Calculated properties

crystal & system & functional & remark & desorption energy of the etch product [eV] \\
\hline
fluorinated wurtzite ZnO (10-10) surface with an F coverage of 11.9 nm⁻² & reaction Zn(N2H4)* + 2 F* → Zn vacancy + ZnF2(N2H4)(g) at a top Zn atom (originally bonded to 4 F and 1 O), simulation cell with a 1.34 nm² cross-section parallel to the surface & r²SCAN+rVV10 & not checked against measurements; the surface is metastable, as it has a lower form & 3.20 \\
β-ZrF4 (-111) surface & reaction Zr(HCOO)* + 3 F* → Zr vacancy + ZrF3(HCOO)(g) at a top Zr atom (originally bonded to 6 F), simulation cell with a 1.80 nm² cross-section parallel to the surface & r²SCAN+rVV10 & not checked against measurements & 2.90 \\
amorphous GaF3 & reaction Ga(hfac)* + 2 F* → Ga vacancy + GaF2(hfac)(g) at a top Ga atom (originally bonded to 5 F), 1.39 nm² cell & ωB97M-V//r²SCAN+rVV10 & not checked against measurements; one site of one small amorphous model & 2.91 \\
F-terminated α-Al2O3(0001) (15.3 F/nm²) & reaction AlCl* + 2 F* → Al vacancy + AlF2Cl(g) at a top Al atom (originally bonded to 3 O and 3 F), simulation cell with a 1.37 nm² cross-section parallel to the surface & ωB97M-V//r²SCAN+rVV10 & not checked against measurements & 3.81 \\
HfF4(100) with one added HfF4 unit & reaction HfBr3* + F* → HfFBr3(g) at the added Hf atom (originally bonded to 6 F), 1.52 nm² cell & HSE06-D3(BJ)//r²SCAN+rVV10 & not checked against measurements & 1.63 \\
(100) facet of AgCl & reaction Ag(acac)* → Ag vacancy + Ag(acac)(g) at a top Ag atom (originally bonded to 4 Cl), simulation cell with a 1.81 nm² cross-section parallel to the surface & HSE06-D3(BJ)//r²SCAN+rVV10 & not checked against measurements; the whole slab distorted, so it may not be the real surface & 2.69 \\
a-HfO2 with an areal fluorine density of 6.7×10¹⁴ cm⁻² & reaction Hf(acac)2* + 2 F* → Hf vacancy + HfF2(acac)2(g) at a top Hf atom (originally bonded to 5 F and 1 O), simulation cell with a 1.19 nm² cross-section parallel to the surface & rev-vdW-DF2//r²SCAN+rVV10 & not checked against measurements; a state may be metastable; crowded by its periodic images; one patch of a glass that a learned potential made; the surface is metastable, as it has a lower form & 3.34 \\
(100) facet of HfF4 & reaction Hf(Me2amd)3* + F* → Hf vacancy + HfF(Me2amd)3(g) (Me2amd = N,N'-dimethylacetamidinate) at a top Hf atom (originally bonded to 6 F), simulation cell with a 1.52 nm² cross-section parallel to the surface & ωB97M-V//r²SCAN+rVV10 & not checked against measurements; a state may be metastable & 4.32 \\
NiCl2(10-14) & reaction Ni(NH2)* + Cl* → Ni vacancy + NiCl(NH2)(g) at a top Ni atom (originally bonded to 5 Cl), 1.44 nm² cell & ωB97M-V//r²SCAN+rVV10 & not checked against measurements & 3.77 \\
α-AlF3(01-12) with an added AlF3 monomer & reaction Al(CO)2* + 3 F* → AlF3(CO)2(g) at the added Al atom (originally bonded to 5 F), simulation cell with a 1.92 nm² cross-section parallel to the surface & r²SCAN+rVV10 & not checked against measurements; a state may be metastable & 2.52 \\
(110) facet of NiF2 & reaction Ni(hfac)* + F* → Ni vacancy + NiF(hfac)(g) at a top Ni atom (originally bonded to 5 F), simulation cell with a 1.20 nm² cross-section parallel to the surface & rev-vdW-DF2//r²SCAN+rVV10 & not checked against measurements & 4.09 \\
AlOF in the amorphous phase & reaction Al(OCH3)2* + F* → Al vacancy + AlF(OCH3)2(g) at a top Al atom (originally bonded to 4 F and 2 O), on a reconstructed surface, cell area 1.39 nm² & HSE06-D3(BJ)//r²SCAN+rVV10 & not checked against measurements; one site of one small amorphous model & 6.12 \\
(10-14) facet of CoCl2 & reaction Co(py)2* + 2 Cl* → Co vacancy + CoCl2(py)2(g) (py = pyridine) at a top Co atom (originally bonded to 5 Cl), simulation cell with a 1.49 nm² cross-section parallel to the surface & ωB97M-V//r²SCAN+rVV10 & not checked against measurements & 2.20 \\
(0001) facet of LaF3 & reaction La(PMe3)* + 3 F* → La vacancy + LaF3(PMe3)(g) at a top La atom (originally bonded to 9 F), simulation cell with a 1.33 nm² cross-section parallel to the surface & RPBE//r²SCAN+rVV10 & not checked against measurements & 2.53 \\
MgCl2(10-14) & reaction Mg(CH3)2* → Mg vacancy + Mg(CH3)2(g) at a top Mg atom (originally bonded to 5 Cl), 1.56 nm² cell & rev-vdW-DF2//r²SCAN+rVV10 & not checked against measurements & 1.95 \\
bixbyite-structure In2O3(111) fluorinated to 3.4 F per nm² & reaction In(hfac)2* + F* → In vacancy + InF(hfac)2(g) at a top In atom (originally bonded to 3 O and 3 F), simulation cell with a 1.78 nm² cross-section parallel to the surface & HSE06-D3(BJ)//r²SCAN+rVV10 & not checked against measurements; a state may be metastable & 4.57 \\